Simulation summary

- WSSe (space group P-6m2, hexagonal), Fe_{W} center (next to 6 S), 1 out of 8: r²SCAN+D3(BJ) calculated energy separation between the highest filled and lowest empty states 0.000 eV